{"formula": "4H-SiC", "case": "Ni_C, 4H polytype, quasi-cubic (k) C site, charge +2, Ni relaxed off the site, like an interstitial beside a vacancy, no free-carrier scattering, 1e20 defects/cm³, averaged over directions", "xc": "HSE06 (partly with r2SCAN force constants) + T-matrix and Boltzmann transport", "remark": "the same calculation in r2SCAN missed its lab check on dopants that give free carriers; from a small supercell, whose images affect the defect strongly", "lattice thermal conductivity at 300 K (with only the defect's mass change) [W/(m K)]": 243}